Computed values

With r2SCAN+D3(BJ)-ATM+SOC, we obtain for the (110) face of TaPtCuZn (space group F4̄3m) (4.3 Å thick) a workfunction of 4.68 eV.

Calculations on the (112̄0) face of Hf₄AlC₂Se (space group P6̄m2) (6.6 Å thick) with HISS yield a workfunction of 3.47 eV.

With r2SCAN meta-GGA, we obtain for a thin film exposing the (001) face of Ni₄Au₂Sn₇ (approximately 8 Å thick, indexed in the ordered unit cell, with In on the outermost Sn sites) a workfunction of 4.58 eV.

With HSE06 hybrid DFT, we obtain for the (101) face of IrCo₄ (space group I4/mmm) (7.6 Å thick) (remark: doubtful) a workfunction of 4.43 eV.

With DFT (PBEsol), we obtain for the (101̄1) face of Sc₄Pt₂Ag (space group R3̄m) (7.9 Å thick) a workfunction of 3.13 eV.

With DFT-LDA, we obtain for the (100) face of Sc₃SeS₂ (space group Immm) (3.7 Å thick) a workfunction of 3.23 eV.

With optB88-vdW, we obtain for a thin film exposing the (100) face of SrCa₂Zn₂ (approximately 9 Å thick, indexed in the ordered unit cell, with Ba on the outermost Ca sites) a workfunction of 2.62 eV.

With r2SCAN meta-GGA, we obtain for the (100) surface of TaV5C4 (space group C2/m) (12.3 Å film) a workfunction of 4.40 eV.

Calculations on the (100) face of TaCo₄Ga₃ (space group I4/mmm) (8.2 Å thick) with HSE06 hybrid DFT (remark: doubtful) yield a workfunction of 4.50 eV.

Calculations on the (100) face of Zr₂AuAl₂ (space group P4/mbm) (19.7 Å thick) with r2SCAN+SOC yield a workfunction of 3.79 eV.

Calculations on the (001) surface of CdO (space group Pm-3n) (11.4 Å film) with DFT (PBEsol) yield a workfunction of 5.53 eV.

Calculations on the (110) face of MgNi₂Al (space group P4/mmm) (8.1 Å thick) with mBEEF yield a workfunction of 4.45 eV.